Computed values

silicon, substitutional Cr, charge -1, spin 3/2, about C3v symmetry, nucleus: Si with 3 Si at 2.32 to 2.36 Å and 1 Cr at 2.43 Å, 2.43 Å from the atom with the most spin, mean of 3 alike; DD-PBE0 on HSE06 geometries; net spin on the atom (in its Voronoi cell): -0.085 electrons
monoclinic hafnia in P2$_1$/c, interstitial O, charge +1, spin 1/2, about C1 symmetry, nucleus: Hf with 8 O at 2.04 to 2.77 Å, 2.77 Å from the atom with the most spin; DD-PBE0 on HSE06 geometries; net spin on the atom (in its Voronoi cell): -0.003 electrons
4H-silicon carbide, pair made of a Si-site vacancy and the F interstitial, 4H polytype, charge -2, spin 1/2, on the quasi-cubic site of Si, about Cs symmetry, nucleus: Si with 4 C at 1.86 to 1.89 Å, 4.55 Å from the atom with the most spin, mean of 2 alike; HSE06; net spin on the atom (in its Voronoi cell): 0.007 electrons; net p spin on the atom (in its PAW sphere): 0.004 electrons; net d spin on the atom (in its PAW sphere): 0.001 electrons
β-silicon nitride, pair made of N-site C and the O interstitial, charge +2, spin 1/2, on the N site with 3 Si at a mean 1.73 Å, about C1 symmetry, nucleus: Si with 4 N at 1.71 to 1.94 Å, 2.79 Å from the atom with the most spin; HSE06; net spin on the atom (in its Voronoi cell): 0.025 electrons; net s spin on the atom (in its PAW sphere): 0.006 electrons; net p spin on the atom (in its PAW sphere): 0.012 electrons; net d spin on the atom (in its PAW sphere): 0.002 electrons